Calculated properties

We ran PBEsol on antipolar orthorhombic Pbca Hf0.25Zr0.75O2 with a silicon cation fraction of 6.25% (cell and ions relaxed to zero stress, single Zr23Hf7Si2O64 SQS cell) (remark: not checked against measurements) and found that its calculated bandgap (counting any defect levels) is 3.5 eV. When α-PbO2-type TiO2 with 4 P for Ti and 1 Ti vacancy in 12 formula units (minimum-energy configuration among those examined, symmetry P1, at zero applied stress) is calculated with HSE06 on r²SCAN+rVV10 geometries (remark: not checked against measurements; the α-PbO2-type cell is probably only metastable; the α-PbO2-type cell is partly reconstructed; the α-PbO2-type cell's phonons weren't tested), the calculated bandgap is 4.3 eV. We ran HSE06 on r²SCAN+rVV10 geometries on antipolar o-ZrO2 (Pbca) with 3.12% of cation sites occupied by Al and 3.12% by V (cell and ions relaxed to zero stress, single Zr30AlVO64 SQS cell) (remark: not checked against measurements) and found that its calculated bandgap (counting any defect levels) is 3.2 eV. We ran DD-PBE0 on r²SCAN+rVV10 geometries on perovskite BaZrO3 with 6 Zr replaced by Sn in a supercell of 8 formula units (one quasirandom arrangement, vanishing stress tensor, sp. gr. P4/mmm) (remark: not checked against measurements) and found that its calculated bandgap is 4.1 eV. We ran HSE06 on r²SCAN+rVV10 geometries on Sn-doped polar orthorhombic ZrO2 (Pca2₁) with Sn on 6.25% of cation sites ((001) film, -2% epitaxial strain, one Zr30Sn2O64 SQS supercell) (remark: not checked against measurements) and found that its calculated bandgap (counting any defect levels) is 5.4 eV. When a perovskite SrZrO3 supercell of 8 formula units with 2 Sr replaced by Na and 1 O removed (configuration: lowest-energy found, stress: none, space group: Pm) is calculated with PBEsol (remark: not checked against measurements), the calculated bandgap is 2.9 eV. We ran HSE06 on r²SCAN+rVV10 geometries on polar orthorhombic (Pca21) ZrO2 with Mg on 6.25% of the cation sites and compensating vacancies on 3.12% of the O sites ((001) film at +2% biaxial strain, one quasi-random Zr30Mg2O62 cell, uniform polarization reversal with oxygen crossing the cation planes, through Pbcm) (remark: includes an atom's hop to another site) and found that its calculated bandgap (at the transition state) is 4.6 eV. We ran HSE06 on r²SCAN+rVV10 geometries on the polar Pca2₁ phase of HfO2 with 6.25 cat.% Nd and compensating vacancies on 1.56% of O sites ((001) film, biaxial strain ε = -2%, one Hf30Nd2O63 quasirandom cell, lowest-lying unconstrained +P to −P path found, 32 f.u.) (remark: 4f levels left out) and found that its calculated bandgap (at the transition state) is 5.1 eV. When wz-GaN:Mg,Zr with 8.33% Mg and 8.33% Zr as percentages of all cation sites ((0001) film, biaxial strain ε = 0%, one Ga40Mg4Zr4N48 quasirandom cell, lowest-lying unconstrained +P to −P path found, 48 f.u.) is calculated with HSE06 on r²SCAN+rVV10 geometries, the calculated bandgap (at the transition state) is 2.9 eV. When 1L In2S2Se (α-In2Se3 prototype, bottom→top S-In-Se-In-S) (polar initial geometry, 4-coordinated metal lower and 6-coordinated metal upper, then relaxed) is calculated with HSE06 on r²SCAN+rVV10 geometries (remark: not checked against measurements; another form is lower than the polar one), the calculated bandgap is 1.6 eV. We ran HSE06 on aluminum and gadolinium co-doped monoclinic HfO2 (P21/c) on 6.25% and 6.25% of cation sites respectively, with 3.12% of O sites vacant for charge compensation (cell and ions relaxed to zero stress, single Hf28Al2Gd2O62 SQS cell) (remark: not checked against measurements; 4f levels left out) and found that its calculated bandgap (counting any defect levels) is 5.5 eV. When polar Pca2₁ ZrO2 with cation-site Al and anion-site H fractions of 3.12% and 1.56% respectively (mechanically free, single SQS configuration Zr31AlO63H, uniform polarization flip, spacer layers turn polar and polar layers turn into spacers) is calculated with HSE06 on r²SCAN+rVV10 geometries, the calculated bandgap (at the transition state) is 5.6 eV.